crystal & space group & theory & lowest optical phonon at the zone centre (negative if imaginary) [cm⁻¹] \\
\hline
ordered W$_{0.75}$Mo$_{0.25}$O$_3$ & Cm & PET-OMAD-S (machine-learned potential) & -54.71 \\